Calculated properties

amorphous-phase InGaZnO₄, H atom (neighbours Zn at 1.70 Å (which has 4 O), Zn at 1.86 Å (4 O); nearest O at 2.69 and 2.71 Å) at an O vacancy holding one H (charge 0; as H on metal; the missing O was bonded to 1 In, 1 Ga and 2 Zn; nearest metals Zn at 2.0 Å, Zn at 2.0 Å, Ga at 2.5 Å, In at 2.6 Å and Ga at 3.3 Å) / LAK on r²SCAN geometries (remark: a learned potential made the glass; this form is never the stable one in HSE06) / s-projected atomic spin population (PAW sphere) 0.002 electrons